We ran rev-vdW-DF2//r2SCAN+rVV10 on the etch step CCl4(g) → CCl (on 3 Mo) + 3 Cl (each on 3 Mo) (CCl4 breaking its C-Cl bond) on clean (110) surface of molybdenum (1.12 nm² surface cell) (remark: not checked against measurements) and found that its reaction energy with the separated reactants as the zero of energy is -8.84 eV.
When the reaction Ru(MeCp)2* → Ru(cyclo[C(CH2)CHCHCHCH])(MeCp)* + H* on Ru(0001) is calculated with r2SCAN+rVV10//rev-vdW-DF2 (remark: this method puts whole depositions too far uphill), the reaction energy with each species adsorbed separately is -2.13 eV.
When the reaction O-H* + HfI4 → O-HfI3* + HI at a full inhibitor layer of bis(dimethylamino)dimethylsilane (bound by SiMe2(NMe2)2 + H* → SiC4H12N* + C2H7N; 2.1 per nm²), less one molecule per cell, on amorphous SiO2 surface with an OH density of 4.1 nm⁻² (1.45 nm² supercell) is calculated with r2SCAN+rVV10 (remark: not checked against measurements; one patch of a glass that a learned potential made; the reference layer relaxed to a lower form; the separated products may be too high; the slab has a lower form), the reaction energy from the separated reactants to the separated products is -0.32 eV.